Simulation summary

* Y3Pd4 [R-3, No. 148], nickel atom occupying a palladium lattice site (NiPd) (site 2 of 3), 1 in 16: DFT (PBEsol) substitutional energy 1.10 eV
* RhCo2 [P-3m1, No. 164]: PET-OMat-S (machine-learned potential) V/N 12.2 Å3/atom